formula	symmetry	method	shear modulus (Hill average) [GPa]	Young's modulus (Hill average) [GPa]	elastic constant C11 [GPa]	elastic constant C12 [GPa]	elastic constant C44 [GPa]	Poisson's ratio (Hill average)
Zr-Nb-Mo compound ZrNbMo2	Fm-3m, #225	MACE-MPA-0 (machine-learned potential)	24.99	72.04	340.5	138.6	4.32	0.442